With r²SCAN with HSE06 band edges, we obtain for C-site La in 3C-SiC (space group #216) (remark: this method missed its lab check) a lowest charge state that is stable of 0.00 e.
Calculations on Zr-site W in HfZrO$_{4}$ (space group #4) (an ordered alloy) with r²SCAN with HSE06 band edges (remark: the carriers may be the host's own; a charge may not be stable) yield a lowest charge state that is stable of -4 e.